Computed values

With PBEsol, we obtain for MgCoCrS4 in Imma, no. 74 a highest spin moment of any atom of 2.686 μB.